Calculated properties

r2SCAN+rVV10 run on KBr2Cl [P21/m] finished: magnetic moment = 0.00 μB/atom
r2SCANh run on BS₂ [Cm, #8] finished: computed E_gap = 3.19 eV
r2SCAN, averaged at 300 K run on MgCdBr₄ [R3̄m, #166] finished: average effective mass of holes = 3.47 mₑ
r2SCAN run on K₃AuHgC₁₆ [P6̄m2, #187] finished: smallest principal value of ħω_p = 0.21 eV, flat-surface absorptance averaged over the solar spectrum = 57 %, plasmonic quality factor −ε_1/ε_2 at 633 nm = 0.00, reflectance at 633 nm = 6 %, daylight transmittance at a film thickness of 10 nm = 72 %, variation of reflectance R with polarisation at 633 nm = 0 points
r2SCAN+rVV10 run on Cs₂GeSbAs [P1̄, #2] finished: E_form = -0.51 eV atom⁻¹
DD-r2SCANH with spin-orbit coupling run on Ca₂SbI [R3̄m, #166] finished: computed E_gap = 1.99 eV
r2SCAN+rVV10 run on KSnBr3 [R-3] finished: ρ = 3.48 g cm⁻³, energy of cohesion = 3.03 eV atom⁻¹
r2SCAN, for the best-conducting or the mean polarisation run on LiCa₂Si₃ [Fmmm, #69] finished: lowest plasmon energy for the electric field along the most conductive direction or averaged over directions = 13.67 eV